Computed values

| Crystal | Symmetry | Method | Formation enthalpy [eV atom⁻¹] |
|---|---|---|---|
| Sn2Ge3Si3 | Pm | r2SCAN | 0.1 |